DFT results

* U2NpO6 (space group No. 164): r2SCAN+U mean Bader effective charge Q_B of U 2.64 e, mean Bader effective charge Q_B of Np 2.56 e, mean Bader effective charge Q_B of O -1.31 e
* Pd4Pt4Bi (space group I4/mmm): DFT (r2SCAN) heat of formation -0.1 eV/atom
* Mn(CO3)(SO4) (space group No. 11): r2SCAN+U+rVV10 electron effective mass along [010] 0.32 m0
* KLi2Sb3S6 (space group No. 12): DFT (r2SCAN) electron effective mass along [010] 0.19 m0, conduction-band effective mass at 20° from the normal to the (001) plane 0.56 m0, conduction-band effective mass at 4° from [10−1] 2.7 m0